Simulation summary

* the gas-phase protolysis GeH4 + CH3CH(CH3)OH → GeH3OCH(CH3)2 + H2: transition-state theory with Eckart tunneling on CCSD(T)//ωB97X-D3(BJ) (remark: the same calculation in ωB97M-V missed its lab check on rates; its basis overbinds saddles with such heavy atoms, so the barrier is probably too low) base-10 logarithm of the limiting high-pressure rate constant k_∞ in cm³ molecule⁻¹ s⁻¹ at 100 °C -38.8, base-10 logarithm of the limiting high-pressure rate constant k_∞ in cm³ molecule⁻¹ s⁻¹ at 200 °C -33.5, base-10 logarithm of the limiting high-pressure rate constant k_∞ in cm³ molecule⁻¹ s⁻¹ at 300 °C -30.0, base-10 logarithm of the limiting high-pressure rate constant k_∞ in cm³ molecule⁻¹ s⁻¹ at 400 °C -27.5
* oxidative addition reaction Ni(CO)3 + H2S → NiH(SH)(CO)3 in the gas phase: transition-state theory with Eckart tunneling on PBE0-D3(BJ)//ωB97X-D3(BJ) (remark: the same calculation in ωB97M-V missed its lab check on rates; may be far slower at low pressure) base-10 logarithm of the limiting high-pressure rate constant k_∞ in cm³ molecule⁻¹ s⁻¹ at 100 °C -25.9, base-10 logarithm of the limiting high-pressure rate constant k_∞ in cm³ molecule⁻¹ s⁻¹ at 200 °C -23.1, base-10 logarithm of the limiting high-pressure rate constant k_∞ in cm³ molecule⁻¹ s⁻¹ at 300 °C -21.3, base-10 logarithm of the limiting high-pressure rate constant k_∞ in cm³ molecule⁻¹ s⁻¹ at 400 °C -20.0
* protolytic elimination of CH4 from Al(CH3)2Cl + HBr to form Al(CH3)BrCl in the gas phase: transition-state theory with Eckart tunneling on CCSD(T)//ωB97X-D3(BJ) (remark: the same calculation in ωB97M-V missed its lab check on rates; its basis overbinds saddles with such heavy atoms, so the barrier is probably too low) base-10 logarithm of the limiting high-pressure rate constant k_∞ in cm³ molecule⁻¹ s⁻¹ at 100 °C -15.4, base-10 logarithm of the limiting high-pressure rate constant k_∞ in cm³ molecule⁻¹ s⁻¹ at 200 °C -14.9, base-10 logarithm of the limiting high-pressure rate constant k_∞ in cm³ molecule⁻¹ s⁻¹ at 300 °C -14.5, base-10 logarithm of the limiting high-pressure rate constant k_∞ in cm³ molecule⁻¹ s⁻¹ at 400 °C -14.3
* exchange reaction Mo(CH3)F5(g) + Al(CH3)3(g) → Mo(CH3)2F4(g) + Al(CH3)2F(g): transition-state theory with Eckart tunneling on PBE0-D3(BJ)//ωB97X-D3(BJ) (ωB97X-V for some structures) (remark: not checked against measurements; overstated, as the saddle lies below the reactants) base-10 logarithm of the limiting high-pressure rate constant k_∞ in cm³ molecule⁻¹ s⁻¹ at 100 °C -10.9, base-10 logarithm of the limiting high-pressure rate constant k_∞ in cm³ molecule⁻¹ s⁻¹ at 200 °C -11.8, base-10 logarithm of the limiting high-pressure rate constant k_∞ in cm³ molecule⁻¹ s⁻¹ at 300 °C -12.4, base-10 logarithm of the limiting high-pressure rate constant k_∞ in cm³ molecule⁻¹ s⁻¹ at 400 °C -12.8
* gas-phase OA reaction Rh(C2H4)2(acac) + CH3OH ⟶ RhH(C2H4)2(CH3O)(acac), acac: acetylacetonate: transition-state theory with Eckart tunneling on PBE0-D3(BJ)//ωB97X-D3(BJ) (remark: the same calculation in ωB97M-V missed its lab check on rates; may be far slower at low pressure) base-10 logarithm of the limiting high-pressure rate constant k_∞ in cm³ molecule⁻¹ s⁻¹ at 100 °C -36.8, base-10 logarithm of the limiting high-pressure rate constant k_∞ in cm³ molecule⁻¹ s⁻¹ at 200 °C -32.1, base-10 logarithm of the limiting high-pressure rate constant k_∞ in cm³ molecule⁻¹ s⁻¹ at 300 °C -29.0, base-10 logarithm of the limiting high-pressure rate constant k_∞ in cm³ molecule⁻¹ s⁻¹ at 400 °C -26.8
* gas-phase oxidative addition Mo(EtCp)2 + HCl → MoH(EtCp)2Cl: transition-state theory with Eckart tunneling on ωB97M-V//ωB97X-D3(BJ) (remark: this method missed its lab check on rates; needs a change of spin, so may be far slower; may be far slower at low pressure) log10 k_HPL (triplet pathway, T = 100 °C, k in cm³/molecule/s) -14.8, log10 k_HPL (triplet pathway, T = 200 °C, k in cm³/molecule/s) -14.5, log10 k_HPL (triplet pathway, T = 300 °C, k in cm³/molecule/s) -14.3, log10 k_HPL (triplet pathway, T = 400 °C, k in cm³/molecule/s) -14.1
* the gas-phase protolysis Ta(CH3O)2Br3 + CH3OH → Ta(CH3O)3Br2 + HBr: transition-state theory with Eckart tunneling on r²SCAN-D4//ωB97X-D3(BJ) (remark: the same calculation in ωB97M-V missed its lab check on rates) base-10 logarithm of the limiting high-pressure rate constant k_∞ in cm³ molecule⁻¹ s⁻¹ at 100 °C -13.2, base-10 logarithm of the limiting high-pressure rate constant k_∞ in cm³ molecule⁻¹ s⁻¹ at 200 °C -13.5, base-10 logarithm of the limiting high-pressure rate constant k_∞ in cm³ molecule⁻¹ s⁻¹ at 300 °C -13.7, base-10 logarithm of the limiting high-pressure rate constant k_∞ in cm³ molecule⁻¹ s⁻¹ at 400 °C -13.8
* protolytic elimination of CH4 from SiI3CH3 + HI to form SiI4 in the gas phase: transition-state theory with Eckart tunneling on ωB97M-V//ωB97X-D3(BJ) (remark: this method missed its lab check on rates) base-10 logarithm of the limiting high-pressure rate constant k_∞ in cm³ molecule⁻¹ s⁻¹ at 100 °C -44.8, base-10 logarithm of the limiting high-pressure rate constant k_∞ in cm³ molecule⁻¹ s⁻¹ at 200 °C -38.3, base-10 logarithm of the limiting high-pressure rate constant k_∞ in cm³ molecule⁻¹ s⁻¹ at 300 °C -34.0, base-10 logarithm of the limiting high-pressure rate constant k_∞ in cm³ molecule⁻¹ s⁻¹ at 400 °C -30.9
* exchange reaction TaHF4(g) + SiH4(g) → TaH2F3(g) + SiH3F(g): transition-state theory with Eckart tunneling on r²SCAN-D4//ωB97X-D3(BJ) (remark: not checked against measurements) base-10 logarithm of the limiting high-pressure rate constant k_∞ in cm³ molecule⁻¹ s⁻¹ at 100 °C -24.7, base-10 logarithm of the limiting high-pressure rate constant k_∞ in cm³ molecule⁻¹ s⁻¹ at 200 °C -22.3, base-10 logarithm of the limiting high-pressure rate constant k_∞ in cm³ molecule⁻¹ s⁻¹ at 300 °C -20.7, base-10 logarithm of the limiting high-pressure rate constant k_∞ in cm³ molecule⁻¹ s⁻¹ at 400 °C -19.6
* protolytic elimination of CH4 from SiCl(CH3)3 + CH3SH to form SiCl(CH3)2(SCH3) in the gas phase: transition-state theory with Eckart tunneling on r²SCAN-D4//ωB97X-D3(BJ) (remark: the same calculation in ωB97M-V missed its lab check on rates) base-10 logarithm of the limiting high-pressure rate constant k_∞ in cm³ molecule⁻¹ s⁻¹ at 100 °C -41.8, base-10 logarithm of the limiting high-pressure rate constant k_∞ in cm³ molecule⁻¹ s⁻¹ at 200 °C -36.1, base-10 logarithm of the limiting high-pressure rate constant k_∞ in cm³ molecule⁻¹ s⁻¹ at 300 °C -32.3, base-10 logarithm of the limiting high-pressure rate constant k_∞ in cm³ molecule⁻¹ s⁻¹ at 400 °C -29.6
* the gas-phase protolysis Ti(N(CH3)2)2Cl2 + HCOOH → Ti(N(CH3)2)2(HCOO)Cl + HCl: transition-state theory with Eckart tunneling on PBE0-D3(BJ)//ωB97X-D3(BJ) (remark: the same calculation in ωB97M-V missed its lab check on rates; a lower saddle may exist) base-10 logarithm of the limiting high-pressure rate constant k_∞ in cm³ molecule⁻¹ s⁻¹ at 100 °C -15.7, base-10 logarithm of the limiting high-pressure rate constant k_∞ in cm³ molecule⁻¹ s⁻¹ at 200 °C -15.6, base-10 logarithm of the limiting high-pressure rate constant k_∞ in cm³ molecule⁻¹ s⁻¹ at 300 °C -15.5, base-10 logarithm of the limiting high-pressure rate constant k_∞ in cm³ molecule⁻¹ s⁻¹ at 400 °C -15.4
* gas-phase abstraction Cu(Me-amd) + Cl → Cu(CH3NC(CH3)NCH2) + HCl, Me-amd: N,N'-dimethylacetamidinate: transition-state theory with Eckart tunneling on PBE0-D3(BJ)//ωB97X-D3(BJ) (remark: not checked against measurements; in ωB97M-V at 300 °C it's limited by collisions, so only an upper bound; overstated, as the saddle lies below the reactants; the pair may be trapped as a complex) base-10 logarithm of the limiting high-pressure rate constant k_∞ in cm³ molecule⁻¹ s⁻¹ at 100 °C -9.4, base-10 logarithm of the limiting high-pressure rate constant k_∞ in cm³ molecule⁻¹ s⁻¹ at 200 °C -9.3, base-10 logarithm of the limiting high-pressure rate constant k_∞ in cm³ molecule⁻¹ s⁻¹ at 300 °C -9.3, base-10 logarithm of the limiting high-pressure rate constant k_∞ in cm³ molecule⁻¹ s⁻¹ at 400 °C -9.3